[r2SCAN+rVV10] mono-H-terminated Si(100)-(2×1) (one H bonded to each dimer atom), etch step (*Si)2(*SiH)SiH + H2(g) → (*Si)2SiH2 + *SiH2 (H2 breaking the Si-Si dimer bond), 1.18 nm² surface cell: Si-H distance at the transition state (a bond that the reaction forms, shorter of two) = 1.79 Å, Si-H distance at the transition state (a bond that the reaction forms, longer of two) = 2.25 Å, H-H distance at the transition state (a bond that the reaction breaks) = 0.87 Å, Si-Si distance at the transition state (a bond that the reaction breaks) = 3.15 Å, lower bound on the transition state's imaginary frequency = 997 cm-1
[r2SCAN+rVV10] hydroxylated α-cristobalite SiO2(101) surface with a single-silanol density of 4.9 OH/nm², etch step (*NH)2(*O)SiF + H(g) → (*NH)(*O)SiHF + *NH• (H• breaking the Si-N back bond, from the Si side; NH in place of two of the site's O neighbours), 1.63 nm² surface cell: Si-H distance at the transition state (a bond that the reaction forms) = 1.47 Å, Si-N distance at the transition state (a bond that the reaction breaks) = 2.55 Å, lower bound on the transition state's imaginary frequency = 81 cm-1